{"compound": "amorphous silicon oxycarbide with 9% C and no H (modelled as Si42C10O64)", "system": "reaction Si-C + CH3OH → Si-OCH3 + H-C of one molecule with one Si-C bond, at one 1.94 Å bond picked for a low transition state, with the attacked Si bonded to 3 O and 1 C, and the leaving C to 4 Si at angles of 106°, 110° and 114° to the bond, at the transition state", "method": "r2SCAN+rVV10", "remark": "the glass is a bond-switching model", "imaginary wavenumber with the rest of the glass held still [cm-1]": 179, "distance from the attacked Si to the leaving C [Å]": 2.90, "distance from the attacked Si to the molecule's O [Å]": 1.76, "distance from the molecule's O to the transferred H [Å]": 1.00, "distance from the leaving C to the transferred H [Å]": 1.95}
{"compound": "glassy Zr2Al2O7", "system": "reaction Al-O + H2 → Al-H + H-O of one molecule with one Al-O bond, at one 2.08 Å bond picked as typical, with the attacked Al bonded to 5 O, and the leaving O to 2 Al and 2 Zr at angles of 91°, 94° and 109° to the bond, at the transition state", "method": "r2SCAN+rVV10", "remark": "a learned potential made the glass; other bonds change too; a higher saddle may lie on the way", "imaginary wavenumber with the rest of the glass held still [cm-1]": 277, "distance from the attacked Al to the leaving O [Å]": 3.11, "distance from the attacked Al to the molecule's attacking H [Å]": 1.94, "distance from the molecule's attacking H to the transferred H [Å]": 0.90, "distance from the leaving O to the transferred H [Å]": 1.30}
{"compound": "glassy LaAlO3", "system": "reaction Al-O + NH3 → Al-NH2 + H-O of one molecule with one Al-O bond, at the TS, attacked Al[4O] on a representative 1.79 Å bond, leaving O[2Al, 1La] at 93° and 126° to the bond", "method": "r2SCAN+rVV10", "remark": "a learned potential made the glass; other bonds change too; the attacked bond doesn't fully break", "imaginary wavenumber with the rest of the glass held still [cm-1]": 1088, "distance from the attacked Al to the leaving O [Å]": 1.93, "distance from the attacked Al to the molecule's N [Å]": 1.94, "distance from the molecule's N to the transferred H [Å]": 1.32, "distance from the leaving O to the transferred H [Å]": 1.21}